Computed values

DFT (r2SCAN) gives Cd3Na2O14P4 in P-1, triclinic a computed bandgap of 3.95 eV.

hybrid DFT (HSE06) predicts that tantalum cobalt aluminum antimonide (Ta2Co2AlSb) in I-42d, tetragonal has a computed bandgap of 1.37 eV.

hybrid DFT (HSE06) predicts that TlCeAgS3 in Cmcm has a computed bandgap of 1.36 eV.

DFT (r2SCAN) predicts that titanium iron arsenide (Ti3FeAs2) in P-4m2, tetragonal has a computed bandgap of 0.00 eV.

DFT (r2SCAN) gives yttrium nickel sulfide (Y8Ni2S) in C2/m, monoclinic a computed bandgap of 0.00 eV.

DFT (r2SCAN) predicts that ordered Na1.5Li0.5RuO3 in C2/m, monoclinic has a computed bandgap of 0.65 eV.

hybrid DFT (HSE06) predicts that Br2MnN2 in C2/m, monoclinic has a computed bandgap of 4.67 eV.

hybrid DFT (HSE06) gives potassium sodium bismuth chloride (KNa2BiCl6) in R3, rhombohedral a computed bandgap of 5.09 eV.